Simulation summary

compound & space group & functional & remark & hole conductivity effective mass (directional harmonic mean) [m_e] \\
\hline
Pb3Sn3S2Se4 & P-3m1 & HISS & doubtful: the gap is so narrow that the bands may be inverted & 0.104 \\